First-principles data

[LAK on r2SCAN geometries] low-density amorphous InGaZnO4 (4.75 g/cm³), O atom (bonded to 2 In and 1 Ga; 3.67 Å from the defect) at interstitial H (charge -1; as a hydroxyl; nearest metals In at 2.6 Å, Zn at 2.7 Å, In at 2.7 Å, Ga at 3.0 Å and Ga at 3.1 Å) (remark: such values missed their lab check; a learned potential made the glass; metals trap two of the electrons, and in HSE06 such forms are almost never as stable as charge +1): quadrupole coupling C_Q of ¹⁷O = 4.50 MHz